First-principles data

Ge(100)-(2×1), with one OH and one H on each dimer, and every OH on the same side of the row, cell's unreacted Ge-H bonds (1, held in place) around the step O-H* + HfCl4 → O-HfCl3* + HCl, 1.3 nm² cell
functional: PBEsol Born charges
remark: not checked against measurements; the product may have lower forms; rough, from few k-points
ΣI_IR of their stretches (after the step, E ∥ surface normal): 13 km/mol